1. ScI3 [R-3], -1.5% biaxial strain in the (0001) plane: PET-OMat-S+D3(BJ) (machine-learned potential) lowest zone-centre optic mode frequency (negative when imaginary) 47.79 cm^-1
2. tetragonal BaZnGa2Ge [I-4m2]: SevenNet-0 (machine-learned potential) bulk modulus B 43 GPa
3. monoclinic Ca2HfZrSbP3 [Pm]: r2SCAN V/N 22.8 Å3/atom
4. Al5P2As2Sb [Imm2]: M06-2X calculated electronic band gap 3.68 eV